Calculations on C<sub>10</sub>H<sub>4</sub>As<sub>2</sub>S<sub>2</sub> (P2<sub>1</sub>/c) with r2SCAN+D3(BJ) yield a calculated E<sub>g</sub> (direct) of 1.591 eV.